DFT results

| formula | symmetry | case | functional | result |
|---|---|---|---|---|
| Al$_7$P$_3$As$_3$Sb | R3m | - | PET-MAD-S 1.6 (machine-learned potential) | lowest zone-center optical phonon frequency (negative if imaginary) 41.50 cm-1; lattice thermal conductivity at 300 K, averaged over x, y and z 32.13 W/(m·K); κ$_{lat}$ ⊥ c at 300 K 39.76 W/(m·K); κ$_L$ along the c axis at 300 K 16.86 W/(m·K); directionally averaged lattice thermal conductivity at 300 K without isotope scattering 32.30 W/(m·K) |
| Sn$_7$C (tin carbide) | Pmm2 | +0.75% uniaxial strain along [001] | r2SCAN meta-GGA | lowest zone-center optical phonon frequency (negative if imaginary) 37.57 cm-1 |